Computed values

According to HSE06@PBE, an alumina(112̄0) slab (space group R3m, No. 160) (6.0 Å slab) has a theoretical E_gap of 5.82 eV. Experimentally, bulk Al2O3 (α (sapphire), R-3c) has a band gap of 8.8 eV. According to rev-vdW-DF2, a tantalum dioxide(110) slab (space group I4₁/amd, No. 141) (7.1 Å slab) (remark: doubtful) has a WF of 3.96 eV. At the PBE level, a lead iodide(001) slab (space group P4₂/mnm, No. 136) (9.5 Å slab) shows an electron affinity (EA) of 3.85 eV. At the PBEsol level, an ilmenite cadmium metastannate(0001) slab (10.0 Å slab) shows an average nearest-neighbor distance of 2.080 Å, a film thickness (nucleus to nucleus) of 7.897 Å and a shortest nearest-neighbor distance of 2.035 Å.